According to DFT-r2SCAN, the point defect W$_{Ta}$ in Al$_3$Ru$_6$Ta$_2$Ti in P$\bar{3}$m1, No. 164 (25% W substitution) has a near-Fermi-level density of states (DOS, window half-width ≈ 0.4 eV) of 0.334 states/eV per atom. According to DFT-r2SCAN, AgAuPd$_2$Pt$_7$ in Cm, No. 8 has a near-Fermi-level density of states (DOS, window half-width ≈ 0.4 eV) of 1.225 states/eV per atom and an enthalpy of mixing ΔH$_{mix}$ from the C2/m end members Pd$_2$Au$_8$Ag and Pd$_2$Pt$_8$Ag of 23.14 meV per atom. According to DFT-PBEsol, the (100) face of CHf$_5$N$_4$ in C2/m, No. 12 (9.2 Å thick) has a near-Fermi-level density of states (DOS, window half-width ≈ 0.2 eV) of 0.283 states/eV per atom. At the r²SCAN+SOC level, the (110) face of Cs$_2$F$_6$IrK in Fm$\bar{3}$m, No. 225 (12.8 Å thick) shows a surface energy γ of 0.4 J m⁻². According to DFT-r2SCAN, Fe$_2$Ni$_5$Pt$_2$ in C2/m, No. 12 has a unit-cell edge length a of 13.19 Å, a b lattice parameter of 2.618 Å, a c-axis lattice parameter of 6.913 Å, a mass density of 12.10 g/cm3, a nearest-neighbor distance averaged over all atoms of 2.477 Å and a lattice angle β of the conventional cell of 113.9 degrees. According to r²SCAN+SOC, the (010) face of MgPt$_2$Si$_2$ in C2/m, No. 12 (3.4 Å thick) has a work function Φ of 4.5 eV. At the vdW-DF2 level, the point defect V$_{Zn}^{0}$ (next to 1 Hf, 1 Ni and 12 Zn) in HfNiZn$_{11}$ in P$\bar{1}$, No. 2 (supercell of 26 atoms) shows a near-Fermi-level density of states (DOS, window half-width ≈ 0.4 eV) of 0.369 states/eV per atom. According to DFT-r2SCAN, the point defect Sc$_{Zr}$ in Ge$_2$O$_6$Zr in C2/c, No. 15 (on 1 of 4 sublattice sites) (remark: doubtful: the cell may not be fully relaxed) has a ΔE$_{sub}$ of 2.9 eV. At the rMS-RPBEl level, the (111) face of Fe in Fm$\bar{3}$m, No. 225 (9.8 Å thick) (remark: doubtful) shows a maximum spin magnetic moment on a single atom of 2.883 μ_B. According to DFT-HSE06, the point defect Co$_{Ir}$ (site 2 of 3) in B$_4$Ir$_5$La$_2$ in Fmmm, No. 69 (on 1 of 15 sublattice sites) has a near-Fermi-level density of states (DOS, window half-width ≈ 0.4 eV) of 0.217 states/eV per atom. According to DFT-PBEsol, the point defect Ge$_{Sn}^{0}$ (site 1 of 2) in GeO$_8$Sn$_3$ in Immm, No. 71 (24-site supercell, all Δμ = 0 relative to the elemental phases) has an E$_{form}$ of 0.5 eV. According to vdW-DF, the (100) face of CaIn$_2$Ni$_2$ in I4/mmm, No. 139 (4.3 Å thick) has a calculated band gap of 0.0 eV. According to BEEF-vdW, a neutral Au vacancy (next to 6 Bi and 2 Rh) in RhAu2Bi4 in C2/m (28-atom cell, from the pure elements) (remark: doubtful: it includes the strain energy of another functional's geometry) has an E$_{form}$ of 0.0 eV. At the DFT-PBEsol level, the (100) face of AsGa$_5$P$_4$ in I$\bar{4}$m2, No. 119 (3.9 Å thick) shows a calculated lowest direct bandgap of 1.680 eV. In the lab, GaP0.8As0.2 (alloy, F-43m) shows a smallest direct gap of 2.44 eV (polycrystal, 1e+17 carriers per cm³, 300 K, electroreflectance). At the PET-OMat-S (machine-learned potential) level, Cd3Zn3Te3SSe2 in Cm shows a transverse wave speed c$_T$ in a polycrystalline solid of 1.872 km/s and a θ$_D$^el of 203.2 K. At the DFT-HSE06 level, La4ZrSc3Bi2Sb2 in C2 shows a near-Fermi-level density of states (DOS, window half-width ≈ 0.4 eV) of 0.921 states/eV per atom. According to DFT-HSE06, the (010) surface of Ca2NiC2 in P-3m1 (4.4 Å film) (remark: doubtful: it includes the strain energy of another functional's geometry) has a surface energy γ of 0.5 J m⁻². According to RPA@r²SCAN, MgCdB4 in Pmmm has an enthalpy of mixing ΔH$_{mix}$ from the P6/mmm end members MgB$_2$ and CdB$_2$ of 15.00 meV per atom. At the DFT-PBEsol level, IrLaSn in P31m, No. 157 shows a near-Fermi-level density of states (DOS, window half-width ≈ 0.4 eV) of 0.577 states/eV per atom. At the DFT-PBEsol level, the point defect W$_{Ta}^{0}$ (next to 4 Mo, 4 Ta and 6 W) in Mo$_3$Ta$_2$W$_3$ in Pmm2, No. 25 (32-site supercell, all Δμ = 0 relative to the elemental phases) shows an E$_{form}$ of 0.3 eV. According to DFT-PBEsol, the (010) face of Ge$_4$MoW in Cmmm, No. 65 (16.4 Å thick) has a near-Fermi-level density of states (DOS, window half-width ≈ 0.2 eV) of 0.588 states/eV per atom. According to DFT-r2SCAN, CaPbHgO2Cl2 in Cm has an atomic volume of 21 Å3/atom. According to DFT-HSE06, Au$_2$Ga$_2$Y in I4/mmm, No. 139 has a near-Fermi-level density of states (DOS, window half-width ≈ 0.4 eV) of 0.389 states/eV per atom. At the DFT-PBEsol level, Pb substituting for Fe in L12 Fe3Ga in Pm-3m (1 in 24) shows a near-Fermi-level density of states (DOS, window half-width ≈ 0.4 eV) of 0.645 states/eV per atom, a spin polarization ratio near the Fermi energy of -42.50 %, a M$_{tot}$ per cell of 50.93 μ_B and a maximum spin magnetic moment on a single atom of 2.373 μ_B. At the SevenNet-l3i5 (machine-learned potential) level, a neutral In vacancy in In4GaP5 in I-4 (30-atom cell, from the pure elements) shows an E$_{form}$ of 3.0 eV. At the DFT-r2SCAN level, the (100) face of CoGe$_2$Hf$_3$ in Pnma, No. 62 (5.3 Å thick) shows a work function Φ of 4.2 eV. At the DFT-r2SCAN level, GeNi$_2$RhSc$_3$Si$_2$ in Pm, No. 6 shows a calculated band gap of 0.0 eV. According to DFT-r2SCAN, the (010) face of Cd$_2$Cs$_2$OSe$_2$ in C2/m, No. 12 (4.3 Å thick) has a calculated band gap of 1.9 eV. At the r²SCAN+D3(BJ)-ATM level, the point defect Sb$_{S}$ in β-GaS (on 1 of 16 sublattice sites) (remark: doubtful) shows a M$_{tot}$ per cell of 0.403 μ_B and a maximum spin magnetic moment on a single atom of 0.117 μ_B. According to vdW-DF3-opt2, the (010) surface of Ba6NO3F2 in C2/m (17.6 Å film) has a near-Fermi-level density of states (DOS, window half-width ≈ 0.2 eV) of 0.271 states/eV per atom. According to r²SCAN+SOC, the point defect V$_{Ag}^{0}$ (4-fold site) in Ag$_4$BaMg$_2$Zn in R$\bar{3}$m, No. 166 (32-site supercell, all Δμ = 0 relative to the elemental phases) (remark: doubtful: it includes the strain energy of another functional's geometry) has an E$_{form}$ of 0.3 eV. At the DFT-HSE06 level, CsSbSn in P3m1, No. 156 shows a calculated largest energy gap near the Fermi level of 0.436 eV and a calculated electronic gap between occupied and empty levels of 0.436 eV.